formula & functional & remark & work of separation [J/m²] \\
\hline
tetragonal MgSiAs$_{2}$(110) covered by hexagonal La(0001) & r2SCAN+rVV10 & this method failed a lab check: work of separation & 2.27 \\